First-principles data

Mo(111) slab with a CH3C adsorbate layer, 1.2 nm² cell by r2SCAN+rVV10//rev-vdW-DF2 -> average formation energy per adsorbate at a coverage of 0.8 nm⁻², relative to gas-phase CH4 and H2 1.23 eV, average formation energy per adsorbate at a coverage of 1.7 nm⁻², relative to gas-phase CH4 and H2 1.07 eV, average formation energy per adsorbate at a coverage of 3.3 nm⁻², relative to gas-phase CH4 and H2 1.05 eV, average formation energy per adsorbate at a coverage of 4.2 nm⁻², relative to gas-phase CH4 and H2 1.05 eV, average formation energy per adsorbate at a coverage of 5.8 nm⁻², relative to gas-phase CH4 and H2 1.06 eV, average formation energy per adsorbate at a coverage of 6.7 nm⁻², relative to gas-phase CH4 and H2 1.26 eV